{"formula": "threefold-coordinated F in 3 nm HfO2 on 1.45 nm SiO2 with a −0.14 V dipole", "xc": "HSE06", "binding energy [eV]": 0.000}